Calculated properties

hybrid DFT (HSE06) predicts that calcium replacing carbon (CaC) in 3C-SiC has a Ca–Si nearest-neighbour bond length for charge +1 of 2.44 Å, a calcium displacement from the lattice site in the +1 charge state of 0.95 Å, a Ca–Si nearest-neighbour bond length for charge 0 of 2.45 Å and a calcium displacement from the lattice site in the 0 charge state of 0.93 Å.